| Crystal | Functional | new Nb–O bond length in the first product [angstrom] | Mayer bond order (MBO) of the newly formed Nb–O bond in the first product | Hirshfeld atomic charge of niobium in product 1 [e] | H-Cl distance (new bond, second product) [angstrom] | Mayer bond index for the H-Cl bond formed in the second product |
|---|---|---|---|---|---|---|
| gas-phase formation of Nb(OH)3Cl2 and HCl from Nb(OH)2Cl3 and H2O by protonolysis | ωB97X-D3(BJ) | 1.87 | 1.10 | 0.92 | 1.28 | 0.99 |